First-principles data

## pyridine adsorbed on bare α-Al2O3(1-102), coverage 0.82 per nm², intact
r²SCAN+rVV10 results
Bader charge on the adsorbate (net, positive for electron loss): 0.01 e
ΔE_vac on adsorption: -1.14 eV

## NH2 adsorbed on α-quartz SiO2(10-10) with 7.6 vicinal silanols per nm², coverage 0.76 per nm², intact
r²SCAN+rVV10 results
Bader charge on the adsorbate (net, positive for electron loss): 0.06 e
ΔE_vac on adsorption: -0.44 eV
absolute Hirshfeld spin moment of the adsorbate: 0.96 μB

## SiH3SiH2SiH2/N(CH3)2-covered tetragonal MoSi2(112) (Si-terminated, 4.0 N(CH3)2/nm²), slab area 1.24 × 10⁻¹⁴ cm² per cell
rev-vdW-DF2 results
Bader charge on the adsorbate (net): -0.11 e
Δφ on adsorption: 0.32 eV
highest adsorbate normal-mode frequency (harmonic approximation): 2145 cm^-1

## Co(EtCp)2 adsorbed on Si-terminated CoSi2(111) precovered with 5.4 Cl per nm², slab area 1.49 × 10⁻¹⁴ cm² per cell
rev-vdW-DF2 results
remark: includes a transfer of charge that depends on the cell, and is probably overstated
Bader charge on the adsorbate (net): 0.70 e
Δφ on adsorption: -1.34 eV
highest adsorbate normal-mode frequency (harmonic approximation): 3154 cm^-1

## SiCl4 on the Ni/Si-terminated (111) facet of NiSi after preadsorption of 1.9 Cp rings per nm², slab area 1.54 × 10⁻¹⁴ cm² per cell
rev-vdW-DF2 results
Bader charge on the adsorbate (net): -0.05 e
Δφ on adsorption: 0.17 eV
highest adsorbate normal-mode frequency (harmonic approximation): 587 cm^-1

## CO2 on aminated monoclinic HfO2(001) bearing 3.8 nm⁻² bridging NH2 and 3.8 nm⁻² bridging OH, adsorbed as the whole molecule, 0.95 per square nanometre
r²SCAN+rVV10 results
remark: the surface is metastable, as it has a lower form; at best metastable, as a reacted form is lower in r2SCAN+rVV10
Bader charge on the adsorbate (net, positive for electron loss): -0.25 e
ΔE_vac on adsorption: 1.06 eV

## BCl3 on clean GaP(110), adsorbed as the whole molecule, 0.80 per square nanometre
r²SCAN+rVV10 results
Bader charge on the adsorbate (net, positive for electron loss): -0.39 e
ΔE_vac on adsorption: 0.30 eV

## N(CH3)2 adsorbed on the (10-11) facet of Ni2Al3 with Al as the terminating layer
rev-vdW-DF2 results
Bader charge on the adsorbate (net): -0.90 e
adsorption-induced work function change at a coverage of one adsorbate per 1.21 nm²: -0.39 eV
highest adsorbate normal-mode frequency (harmonic approximation): 2959 cm^-1

## CO adsorbed on Al/Ir-terminated IrAl(110) precovered with 6.8 Al(CH3) per nm², 1.02 nm² cell
rev-vdW-DF2 results
Bader charge on the adsorbate (net): -0.39 e
Δφ on adsorption: 0.35 eV
highest adsorbate normal-mode frequency (harmonic approximation): 1876 cm^-1

## Ti(CH3)Cl3 adsorbed on the Si-terminated C54-TiSi2(111) surface precovered with 8.8 Si atoms/nm², slab area 1.36 × 10⁻¹⁴ cm² per cell
rev-vdW-DF2 results
Bader charge on the adsorbate (net): -0.27 e
Δφ on adsorption: 0.37 eV
highest adsorbate normal-mode frequency (harmonic approximation): 3050 cm^-1

## N2 on a Ge(100)-(2×1) slab whose dimers each hold one OH and one H, with all OH on the same side of the row, adsorbed as the whole molecule, 0.78 per square nanometre
r²SCAN+rVV10 results
Bader charge on the adsorbate (net, positive for electron loss): 0.00 e
ΔE_vac on adsorption: -0.04 eV

## Al(CH3)2Cl adsorbed on the Al/Ni-terminated (110) surface of NiAl precovered with 2.4 dmap per nm², 1.64 nm² cell, dmap: 1-dimethylamino-2-propoxide
rev-vdW-DF2 results
remark: the layer has a lower arrangement that the search missed
Bader charge on the adsorbate (net): -0.28 e
Δφ on adsorption: 0.47 eV
highest adsorbate normal-mode frequency (harmonic approximation): 2992 cm^-1

## HNMe2 adsorbed on fluorinated wurtzite ZnO(0001), with 5.6 bridging F per nm², coverage 0.92 per nm², intact
r²SCAN+rVV10 results
remark: the slab has an unscreened polarization field; a bond of the surface opens
Bader charge on the adsorbate (net, positive for electron loss): 0.15 e
ΔE_vac on adsorption: -0.38 eV

## adsorbed SiHCl3 on the Ni-terminated δ-phase Ni2Si(100) slab (lattice parameters b < a < c) with a preadsorbed CO coverage of 5.7 nm⁻², slab area 1.05 × 10⁻¹⁴ cm² per cell
rev-vdW-DF2 results
remark: the layer rearranges into a higher form than its reference, and a lower one may exist; it may split as it lands
Bader charge on the adsorbate (net): -0.13 e
Δφ on adsorption: 0.25 eV
highest adsorbate normal-mode frequency (harmonic approximation): 1829 cm^-1

## SiMe2(NMe2)2 adsorbed on 4H-SiC(0001), with one H on each top Si atom, coverage 1.02 per nm², intact
r²SCAN+rVV10 results
Bader charge on the adsorbate (net, positive for electron loss): -0.01 e
ΔE_vac on adsorption: -0.14 eV

## CO adsorbed on Si-terminated Mo3Si(110) precovered with 3.0 CO per nm², slab area 1.35 × 10⁻¹⁴ cm² per cell
rev-vdW-DF2 results
Bader charge on the adsorbate (net): -0.31 e
Δφ on adsorption: 0.10 eV
highest adsorbate normal-mode frequency (harmonic approximation): 1957 cm^-1

## acac adsorbed on Al/Cu-terminated η2-CuAl(001) (axes b < c < a), acac: acetylacetonate
rev-vdW-DF2 results
Bader charge on the adsorbate (net): -1.06 e
adsorption-induced work function change at a coverage of one adsorbate per 1.23 nm²: -0.72 eV
highest adsorbate normal-mode frequency (harmonic approximation): 3109 cm^-1

## SiHCl3 adsorbed on Co/Si-terminated CoSi(100) precovered with 8.5 Cl per nm², 1.17 nm² cell
rev-vdW-DF2 results
remark: the surface itself rearranges
Bader charge on the adsorbate (net): 0.00 e
Δφ on adsorption: 0.21 eV
highest adsorbate normal-mode frequency (harmonic approximation): 2256 cm^-1

## CH3(ads) on Si-terminated t-WSi2(112) (O precoverage = 12.9 nm⁻²), slab area 1.24 × 10⁻¹⁴ cm² per cell
rev-vdW-DF2 results
remark: the surface itself rearranges; may include a further rebuilding of the surface
Bader charge on the adsorbate (net): -0.63 e
Δφ on adsorption: -0.09 eV
highest adsorbate normal-mode frequency (harmonic approximation): 3036 cm^-1

## ZnEt2 adsorbed on GaN(0001), with three F for every four top Ga atoms, coverage 0.95 per nm², intact
r²SCAN+rVV10 results
remark: the slab has an unscreened polarization field; at best metastable, as a reacted form is lower in r2SCAN+rVV10; a bond of the surface opens
Bader charge on the adsorbate (net, positive for electron loss): 0.65 e
ΔE_vac on adsorption: -1.10 eV

## SiMe3Cl adsorbed on bare IrO2(110), coverage 0.83 per nm², intact
r²SCAN+rVV10 results
remark: the thin slab distorts; at best metastable, as a reacted form is lower in r2SCAN+rVV10
Bader charge on the adsorbate (net, positive for electron loss): 0.32 e
ΔΦ: -1.44 eV

## CH2/TaSi2(10-12) (Si-terminated, Si precoverage 15.7 nm⁻²), slab area 1.53 × 10⁻¹⁴ cm² per cell
rev-vdW-DF2 results
remark: the layer has a lower arrangement that the search missed; the layer is metastable
Bader charge on the adsorbate (net): -1.26 e
Δφ on adsorption: -0.14 eV
highest adsorbate normal-mode frequency (harmonic approximation): 3016 cm^-1

## atomic bromine adsorbed on the Al-terminated (110) surface of Al3Ta with 17.9 preadsorbed tantalum atoms per nm², slab area 1.4 × 10⁻¹⁴ cm² per cell
rev-vdW-DF2 results
Bader charge on the adsorbate (net): -0.65 e
Δφ on adsorption: 0.00 eV
highest adsorbate normal-mode frequency (harmonic approximation): 147 cm^-1

## O3 on acac-precovered Ru(10-15) (1.8 acac/nm²), 1.69 nm² cell, acac: acetylacetonate
rev-vdW-DF2 results
remark: the program warned about an electronic state; includes a transfer of charge that depends on the cell, and is probably overstated; an adsorbed state may be short-lived; only a state on top of the layer, and a chemisorbed one may have been missed; it may split as it lands
Bader charge on the adsorbate (net): -0.45 e
Δφ on adsorption: 0.95 eV
highest adsorbate normal-mode frequency (harmonic approximation): 1049 cm^-1

## Ru(acac)3 adsorbed on Al-terminated RuAl(100) precovered with 1.9 CH3CH(CH2)CH3 per nm², 1.61 nm² cell, acac: acetylacetonate
rev-vdW-DF2 results
Bader charge on the adsorbate (net): -2.48 e
Δφ on adsorption: -0.32 eV
highest adsorbate normal-mode frequency (harmonic approximation): 3100 cm^-1

## single Ir adatom on Ir(111) with B preadsorbed at 23.3 × 10¹⁴ atoms/cm², slab area 1.03 × 10⁻¹⁴ cm² per cell
rev-vdW-DF2 results
remark: the search may have missed a lower arrangement of the layer
Bader charge on the adsorbate (net): -0.13 e
Δφ on adsorption: -0.10 eV
highest adsorbate normal-mode frequency (harmonic approximation): 163 cm^-1

## SiH3CH3 adsorbed on Ru/Si-terminated CsCl-type RuSi(110) precovered with 8.2 CH3 per nm², slab area 0.97 × 10⁻¹⁴ cm² per cell
rev-vdW-DF2 results
remark: the surface itself rearranges; the layer rearranges into a higher form than its reference, and a lower one may exist
Bader charge on the adsorbate (net): 0.11 e
Δφ on adsorption: -0.08 eV
highest adsorbate normal-mode frequency (harmonic approximation): 3058 cm^-1

## SiHBr adsorbed on the (110) facet of Mo5Si3 with Si as the terminating layer
rev-vdW-DF2 results
Bader charge on the adsorbate (net): -0.20 e
adsorption-induced work function change at a coverage of one adsorbate per 1.01 nm²: 0.36 eV
highest adsorbate normal-mode frequency (harmonic approximation): 2089 cm^-1

## triethylgallium on clean aluminum (111), adsorbed as the whole molecule, 0.91 per square nanometre
r²SCAN+rVV10 results
remark: at best metastable, as a reacted form is lower in r2SCAN+rVV10; some Bader basins are ill defined
Bader charge on the adsorbate (net, positive for electron loss): -0.37 e

## SiMe3(NHSiMe3) adsorbed on bare rutile SnO2(110), coverage 0.78 per nm², intact
r²SCAN+rVV10 results
remark: at best metastable, as a reacted form is lower in r2SCAN+rVV10
Bader charge on the adsorbate (net, positive for electron loss): 0.26 e
ΔE_vac on adsorption: -1.50 eV

## CF2 adsorbed on bare tetragonal W2N(001), of the β-Mo2N type, coverage 0.68 per nm², intact
r²SCAN+rVV10 results
remark: the surface is metastable, as it has a lower form; at best metastable, as a reacted form is lower in r2SCAN+rVV10
Bader charge on the adsorbate (net, positive for electron loss): -0.50 e
ΔΦ: 0.14 eV

## HfHNF on the Hf/N-terminated (100) surface of HfN
rev-vdW-DF2 results
Bader charge on the adsorbate (net): -0.92 e
adsorption-induced work function change at a coverage of one adsorbate per 1.03 nm²: 0.36 eV
highest adsorbate normal-mode frequency (harmonic approximation): 1320 cm^-1